{"formula": "NaAcPH", "sg": "P4/nmm", "xc": "r2SCAN meta-GGA", "reciprocal of the direction-averaged inverse hole effective mass [m0]": 0.620}
{"formula": "CdS7Zn6", "sg": "No. 160", "xc": "DFT (PBEsol)", "reciprocal of the direction-averaged inverse hole effective mass [m0]": 0.555}